Crystal & System & Method & Angle at the oxygen atom between its bonds to Si and Ge [deg] \\
\hline
zinc-blende SiGe & phosphorus-oxygen pair (P$_\text{Ge}$–O$_\text{i}$), an ordered alloy, charge +1, Cs symmetry, atom: the defect's O, with 1 Si and 1 Ge as neighbours & r²SCAN & 142 \\